| Formula | Symmetry | Theory | Maximum zone-centre phonon frequency ω_max of the modelled cell [cm⁻¹] |
|---|---|---|---|
| MgCdPd3Si | R3m | PET-MAD-S 1.6 (machine-learned potential) | 413.9 |